DFT results

Compound & Case & Theory & Remark & Result \\
\hline
alpha-quartz SiO₂(101̄0) carrying 7.6 vicinal silanols per square nanometre & band of the antisymmetric deformation of CH3 bonded to Si (6 modes per cell) at the reacting site after the step O-H* + SiMe3(NMe2) → O-SiMe3* + HNMe2, 1.3 nm² cell & r2SCAN+rVV10 & such values missed their lab check in r2SCAN+rVV10; the product may have lower forms & harmonic wavenumber (intensity-weighted mean) 1452 cm-1; harmonic wavenumber with D in place of H 1048 cm-1 \\
(0001) face of beta-Si₃N₄ carrying 6.0 NH₂ sites and 6.0 NH sites per nm² & band of the twist of NH2 bonded to two Si (mixed with the Mo-N stretch of N bonded to Mo and Si; one mode per cell) at the reacting site after the step N-H* + MoF6 → N-MoF5* + HF, 1.5 nm² cell & r2SCAN+rVV10 & such values missed their lab check in r2SCAN+rVV10; other bonds also changed, which the equation doesn't show; the product may have lower forms & harmonic wavenumber 1154 cm-1 \\